Simulation summary

With HSE06, we obtain for the (11-20) surface of BaReF6 (R-3m) (7.5 Å film) a net magnetization of 0.38 μB per atom. With r2SCAN, we obtain for a (10-10) slab of hexagonal Mn2Ge (P-62m, #189) (22.3 Å thick film) a specific surface energy of 1.59 J m-2. With r2SCAN, we obtain for neutral Bi on the Ag site (BiAg) (site 5 of 7) in orthorhombic BiAg14Au (Amm2, #38) (calculated in a cell of 32 atoms) an electronic DOS in a window of about ±0.4 eV centered on the Fermi energy of 0.256 states/eV per atom. With HSE06, we obtain for trigonal Cs3F2Cl (P-3m1, #164) an E_f of -2.48 eV per atom. Calculations on FePtCu (Imm2) with EAM (force field) yield a min. optical phonon freq. at Γ (imag. as negative) of 102.2 cm^-1. Calculations on a neutral Rh-on-Ir antisite (site 1 of 2) in Y2Ir4RhB4 (Fmmm) (33-atom cell, from the pure elements) with HSE06 (remark: doubtful: it includes the strain energy of another functional's geometry) yield an E_form of -0.13 eV. With HSE06, we obtain for a (0 1 0) slab of orthorhombic Cd2MgS3 (Cmc21, #36) (7.1 Å thick film) an E_vac − E_CBM of 3.63 eV. Calculations on the (11-20) surface of K2AgCoH6 (P-3m1) (8.4 Å film) with PET-OMat-S (machine-learned potential) yield a specific surface energy of 0.30 J m-2. With r2SCAN, we obtain for Au substituting for Cr in Cr3Ge (Pm-3n) (1 in 24) an electronic DOS in a window of about ±0.4 eV centered on the Fermi energy of 0.804 states/eV per atom. With rev-vdW-DF2, we obtain for an isolated sheet of hexagonal GeI2 (germanium(II) iodide) (P63mc, #186) (1L) a VBM depth below vacuum of 5.88 eV. With PBEsol, we obtain for hexagonal Ag4Cd6Sr (P-6m2, #187) a bulk modulus K of 67 GPa. With r2SCAN+rVV10+SOC, we obtain for a neutral C-site vacancy (VC) in monoclinic Ge5Si2C (Pm, #6) (vs. pure elements, 32 atoms/cell) (remark: doubtful: it includes the strain energy of another functional's geometry) an E_form of -0.42 eV. Calculations on hexagonal Ag6La2Sr (P6/mmm, #191) with r2SCAN yield an atomic volume of 25.4 A^3/atom. With HSE06+D3, we obtain for rhombohedral H3SeBr (R3m, #160) an atomic volume of 17.0 A^3/atom. With MACE-MPA-0 (machine-learned potential), we obtain for Hf2W2C3Si (P63/mmc) an E_f of -0.38 eV per atom. With TM, we obtain for hexagonal Ga3MnY2 (P63/mmc, #194) an electronic DOS in a window of about ±0.4 eV centered on the Fermi energy of 0.686 states/eV per atom, a spin polarization near the Fermi level of -4.73 % and a maximum local spin moment of 3.304 μB. With r2SCAN, we obtain for trigonal Ni6BSi2 (P31m, #157) an electronic DOS in a window of about ±0.4 eV centered on the Fermi energy of 0.460 states/eV per atom. Calculations on a film, in (110) orientation, of In3Hf5 (~11 Å slab cut parallel to {100} of the cubic parent structure, with Ga occupying the outermost In sites) with HSE06 yield an electronic DOS in a window of about ±0.2 eV centered on the Fermi energy of 0.730 states/eV per atom. With r2SCAN, we obtain for a (10-10) slab of hexagonal Ga5PtSc3 (P-62m, #189) (5.7 Å thick film) a vacuum work function of 3.86 eV. With WC, we obtain for the (110) surface of Pd8ZnIn2 (C2/m) (7.8 Å film) an electronic DOS in a window of about ±0.2 eV centered on the Fermi energy of 0.437 states/eV per atom. Calculations on a (0 1 0) slab of orthorhombic WNb (Cmmm, #65) (6.8 Å thick film) with r2SCAN+rVV10 yield a specific surface energy of 3.18 J m-2. Calculations on triclinic AlGaInAsSb2 (P1, #1) with PBEsol yield an atomic volume of 28.5 A^3/atom. With r2SCAN, we obtain for a neutral Ni-site vacancy (VNi) (site 2 of 8) in gamma-Ni31Si12 (calculated in a cell of 43 atoms) an average outward breathing displacement of the defect's nearest neighbours of -0.036 Å and a maximum displacement of a host atom from its unrelaxed position of 0.494 Å. With LDA, we obtain for Ga substituting for Pd in PdSnSe3 (C2/m) (1 in 6) (remark: doubtful) a net magnetic moment of the simulation cell (spin only) of 0.000 μB and a maximum local spin moment of 0.000 μB.